Computed values

Compound & Space group & Case & Theory & Remark & Result \\
\hline
LaScCu2 & #225 & - & r2SCAN & - & volume 20.8 Å³/atom \\
MoRuRhSi & I4/mmm & - & RPA@r2SCAN & - & energy of formation -0.42 eV/atom \\
ReMo$_{2}$Mn intermetallic & F$\bar{4}$3m & - & MACE-MPA-0 (machine-learned potential) & not the ground state & lowest optical phonon at the zone centre (negative if imaginary) 149.6 cm⁻¹ \\
InAlSb$_{2}$ (indium aluminum antimonide) & P3m1 & - & GW (G0W0 from PBEsol) & - & calculated smallest direct gap 0.917 eV \\
Na$_{2}$CsNbO$_{4}$ (sodium cesium niobium oxide) & I$\bar{4}$2m & under biaxial strain of -3% in the (001) plane & vdW-DF3-opt2 & - & calculated smallest direct gap 3.833 eV \\
Ir$_{2}$Cu intermetallic & I4/mmm & - & PBEsol & - & elastic Debye temperature 379.2 K \\
HfZrS3Te & Cm & -0.75% biaxial strain in the (100) plane & HSE06+D3(BJ) & doubtful: the gap is so narrow that the bands may be crossed or inverted & calculated smallest direct gap 0.308 eV \\
In$_{3}$Y$_{6}$PN$_{2}$ & C2/m & - & r2SCAN & - & mean distance from the Y site to its 3 nearest neighbours 2.538 Å \\
NaBrF$_{2}$ & P6$_{3}$/mmc & in the unit cell of NaClF$_{2}$ & HSE06 & - & calculated smallest direct gap 3.134 eV \\
BaZnO$_{2}$ (barium zincate) & Cmcm & - & HSE06 & - & calculated smallest direct gap 3.879 eV \\
W$_{3}$Ru$_{2}$CN$_{4}$ & P3m1 & - & AM05 & doubtful: it includes the strain energy of another functional's geometry & energy of formation -0.08 eV/atom \\
Al2AsSb & R3m & +1% uniaxial strain along [0001] & PBEsol & - & volume 26.1 Å³/atom \\
IrSiGe & Pmn2$_{1}$ & - & HSE12 & - & density of states within about 0.2 eV of the Fermi level 0.234 states/eV per atom; shear modulus (Hill average) 94.93 GPa; Young's modulus (Hill average) 241.0 GPa; Poisson's ratio (Hill average) 0.269; longitudinal speed of sound in a polycrystal 5.456 km/s; transverse speed of sound in a polycrystal 3.065 km/s \\
CaC2-type barium peroxide & - & [001]–[110] shear strain: +1.5% & r2SCAN & - & energy relative to the unstrained cell 0.402 meV/atom; shear stress 0.468 GPa \\
Pd2InHf & P4/mmm & on the lattice of Pd2InAl & HISS & without LO-TO splitting & top optical phonon 187 cm-1 \\
MnP-type nickel germanide & - & uniaxially strained by -2% along [001] & LDA & - & density of states within about 0.2 eV of the Fermi level 0.270 states/eV per atom; energy relative to the unstrained cell 2.149 meV/atom; uniaxial stress, positive in tension -2.704 GPa \\